We ran PBEsol on the band of the Si-Cl stretch of Cl bonded to Si (one mode per cell) on Si(111) with each topmost Si atom capped by a single Cl (simulation cell of 1.2 nm²) (remark: not checked against measurements; rough, from few k-points) and found that its in-plane infrared intensity Ix + Iy per cell is 0.0 km/mol.